Simulation summary

crystal	system	theory	remark	⟨d⟩ of the stretching bonds [Å]
α-cristobalite SiO2(101) surface with 4.9 single silanol groups per nm²	band of the O-H stretch of weakly hydrogen-bonded OH bonded to Si (the higher in wavenumber of 2 such; one mode per cell) at the reacting site before the step O-MoCl4* + H2O → O-MoCl3(OH)* + HCl (earlier: MoCl5 binds at O-H and loses Cl as HCl), slab model with a cell area of 1.6 nm²	rev-vdW-DF2	-	0.981
clean Si(100)-p(2×2) with buckled dimers	band of the N-C stretch of CH2 bonded to C and N (mixed with the rock of CH3 bonded to C; the lower in wavenumber of 2 such; 2 modes per cell) at the reacting site after the step Hf(NEtMe)4 → Hf(NEtMe)3* + NEtMe*, slab model with a cell area of 1.2 nm²	rev-vdW-DF2	the product may have lower forms	1.484